aluminium nitride (AlN) (P6₃mc), pure edge threading dislocation with b = 1/3⟨11-20⟩, 1/3⟨11-20⟩(11̄00) slip system, dislocation line along [0001], lowest-energy core configuration found, dipole supercell with cores 16 Å apart by r2SCAN (remark: not checked against measurements; depends a little on where the elastic correction puts the line) → E_core (r_c = b, mean of two inequivalent cores) 1.181 eV/Å
rutile TiO2 with 1 Mg for Ti and 2 F for O in 8 formula units, lowest arrangement found, stress-free, space group C2/m, the ideal rutile cell's axes a ≤ b by PBEsol (remark: not checked against measurements) → unit-cell edge length a 4.626 Å, b 4.626 Å, c-axis length 2.951 Å, V_cell/Z 31.56 Å³, maximum absolute deviation of the lattice angles α, β, γ from 90° 1.4 °
(101) face of low cristobalite (SiO₂) carrying 4.9 NH₂ per nm², reaction N-H* + Sn(NMe2)4 → N-Sn(NMe2)3* + HNMe2 (first ligand exchange), 1.63 nm² slab cell by rev-vdW-DF2//r2SCAN+rVV10 (remark: r2SCAN+rVV10 missed its lab check on barriers; the surface is metastable, as it has a lower form) → energy barrier measured from the adsorbed state 0.70 eV, E_TS relative to separated reactants -0.10 eV, E_b,rev referenced to the adsorbed products 0.43 eV, overall activation energy, largest rise from any state to a later one, with desorption included 0.70 eV
gaseous Rh(C5Me5)(CO), name: carbonyl(pentamethylcyclopentadienyl)rhodium by ωB97X-D3(BJ) (remark: a ground state's spin is unsure) → Rh Hirshfeld charge 0.20 e, Hirshfeld charge on the pentamethylcyclopentadienyl ligand -0.03 e, charge on the carbonyl ligand from Hirshfeld population analysis -0.16 e
gaseous YCl2, name: yttrium dichloride by binary-encounter-Bethe (BEB) theory on Hartree-Fock orbitals with an ωB97M-V threshold (remark: not checked against measurements; Hartree-Fock's electronic state may differ from DFT's) → maximum of the total ionization cross section σ_ion(E) for electron collisions 11.1 Å², incident electron energy at maximum ionization cross section 64 eV
an isolated pair of neutral N and La atoms, lowest electronic state found, relative to the separate atoms by scalar-relativistic r2SCAN (remark: not checked against measurements; r2SCAN's free La atom has a configuration that isn't the lowest in CCSD(T)) → two-body interaction energy at 0.8 Å separation 165.3 eV, two-body interaction energy at 0.9 Å separation 100.3 eV, two-body interaction energy at 1 Å separation 57.71 eV, two-body interaction energy at 1.1 Å separation 30.95 eV, two-body interaction energy at 1.2 Å separation 14.69 eV, two-body interaction energy at 1.3 Å separation 5.044 eV
aqueous reaction of the HF₂⁻ ion with Hf(OH)₃-NH₂ (a model cluster for the oxidised surface of hafnium nitride) that breaks the Hf–N bond, 3 additional explicit water molecules, 1 M etchant, pathway in which the metal first binds the incoming group by ωB97M-V/SMD//B3LYP-D4 (remark: this method missed its lab check; includes the metal's uptake of water; the metal may hold too few waters) → ΔG_RC relative to isolated reactants (T = 25 °C) -122.8 kJ/mol, relative Gibbs energy of TS1 (Hf-F formation, 25 °C, separated reactants taken as zero) -89.9 kJ/mol, ΔG of the first intermediate (bond unbroken, new non-aqua ligand on the metal) vs. separated reactants at 25 °C -163.1 kJ/mol, free energy of the second transition state (formation of the Hf–F bond) relative to the isolated reactants at 25 °C -115.2 kJ/mol, G(INT2) − G(separated reactants) at 25 °C (bond intact, new non-aqua ligand on the metal) -194.1 kJ/mol, TS3 free energy vs. free reactants (Hf-N bond rupture, 25 °C) -141.1 kJ/mol
single Ru_Si defect 4.5 Å beneath the Si-terminated CoSi₂(111) surface by r2SCAN+rVV10 on rescaled rev-vdW-DF2 geometries (remark: the same calculation in rev-vdW-DF2 missed its lab check on pure metals; the thin clean slab is slightly more stable with its upper planes slid) → substitution energy of Ru for Si relative to bulk Ru and bulk Si 0.42 eV, segregation energy relative to the equivalent site 6.1 Å below the surface (negative if this site is favored) -0.01 eV
SiO₂ on (001)-oriented Si, O atom (bonded to 1 P at 1.61 Å and 1 Si at 1.62 Å with an angle of 143°; bonded to the added P; 4.2 Å into the amorphous SiO2 from the interface) at a Si dangling bond (backed by three O) with P in place of the Si (charge 0; 3.1 Å into the amorphous SiO2 from the interface) in a stack by HSE06 ΔSCF (remark: atoms' shifts narrowly missed their lab check; one small model of the interface) → ΔBE (O 1s, same atom, with defect minus without) 0.07 eV
gaseous c-C3F6O⁻, doublet, rearranged, anion of: hexafluoropropylene oxide by ωB97X-D3(BJ) → least positive Hirshfeld partial charge among the fluorine atoms -0.22 e, most positive stockholder (Hirshfeld) charge of any F atom -0.08 e, least positive Hirshfeld partial charge among the carbon atoms -0.03 e, most positive stockholder (Hirshfeld) charge of any C atom 0.18 e, O Hirshfeld charge -0.43 e, lowest Hirshfeld spin population on a single F atom 0.01
bilayer-stepped 4H-SiC(0001), otherwise H-saturated, reaction C2H4(g) → C2H4* (addition to dangling bonds; one C atom bonds to the bare site) at a bare C atom at a step's edge, neighbouring C capped by H, 2.62 nm² simulation cell by transition-state theory on RPBE//r2SCAN+rVV10 (remark: r2SCAN+rVV10 missed its lab check on barriers) → lg(r/s⁻¹) per free surface site, gas → TS, 1 Torr, 1100 °C -0.5, lg(r/s⁻¹) per free surface site, gas → TS, 1 Torr, 1350 °C 0.0, lg(r/s⁻¹) per free surface site, gas → TS, 1 Torr, 1600 °C 0.4
amorphous In-Zn-O with In:Zn = 5:1, O atom (bonded to 3 In and 1 Zn; 3.29 Å from the defect) at an O vacancy holding two H (charge +2; as one H on metal and a hydroxyl; the missing O was bonded to 3 In; nearest metals In at 2.1 Å, In at 2.1 Å, In at 2.3 Å, In at 3.4 Å and In at 3.6 Å) by LAK on r2SCAN geometries (remark: such values missed their lab check; a learned potential made the glass; includes a lasting rearrangement of the glass) → ¹⁷O NMR quadrupolar coupling parameter C_Q 3.57 MHz